[a mean-field microkinetic model on RPBE//rev-vdW-DF2 (worse than guessing on published processes)] Rh growth on Rh(111) by thermal ALD with the Rh(cod)(acac)–CH3CH2I–H2 pulsing sequence, doses: 10 Pa for 2 s then 100 Pa for 10 s then 100 Pa for 10 s, with 5 s purges, acac: acetylacetonate, cod: 1,5-cyclooctadiene (remark: this model missed its lab check; the model has no sink for the precursor's carbon, so any that stays limits growth; no growth of Rh; that may be false, as this functional puts deposition too far uphill): net Rh gain per ALD cycle at a substrate temperature of 100 °C = 0.00 atoms/nm², net Rh gain per ALD cycle at a substrate temperature of 200 °C = 0.00 atoms/nm², net Rh gain per ALD cycle at a substrate temperature of 300 °C = 0.00 atoms/nm², net Rh gain per ALD cycle at a substrate temperature of 400 °C = 0.00 atoms/nm²